{"formula": "180° domain wall of (010) orientation in Hf₀.₅Zr₀.₅O₂ in its polar orthorhombic Pca2_1 structure", "case": "with the tetragonal pattern reversed and the polar layers in register, which is locally Pbca, cations ordered in planes that alternate along c, at -3% biaxial strain across the polar axis", "xc": "r2SCAN+rVV10", "remark": "not checked against measurements", "wall energy [mJ/m²]": -90.6, "barrier for the whole wall to move one step (with oxygen crossing the cation plane) [mJ/m²]": 163.9, "field that removes the barrier for the whole wall to move at 0 K (with oxygen crossing the cation plane) [MV/cm]": 12, "change in polarization across the wall (with oxygen crossing the cation plane) [μC/cm²]": 130.0, "expansion across the wall [pm]": -4}
{"formula": "180° domain wall of (010) orientation in HfO₂ in its polar orthorhombic Pca2_1 structure", "case": "with the tetragonal pattern reversed and the polar layers in register, which is locally Pbca, strained across the polar axis by 0% along a and +3% along b", "xc": "HSE06 on r2SCAN+rVV10 geometries", "remark": "not checked against measurements", "wall energy [mJ/m²]": 5.9, "barrier for the whole wall to move one step (with oxygen crossing the cation plane) [mJ/m²]": 295.4}
{"formula": "180° domain wall of (100) orientation in ZrO₂ in its polar orthorhombic Pca2_1 structure", "case": "with the tetragonal pattern reversed and the polar layers in register, at -2% biaxial strain across the polar axis", "xc": "GGA-PBEsol", "remark": "not checked against measurements", "wall energy [mJ/m²]": 144.5, "barrier for the whole wall to move one step (with oxygen crossing the cation plane) [mJ/m²]": 42.6, "change in polarization across the wall (with oxygen crossing the cation plane) [μC/cm²]": 129.4}